Calculated properties

SnNb2O7 [C2/c] | HSE | computed energy gap 4.31 eV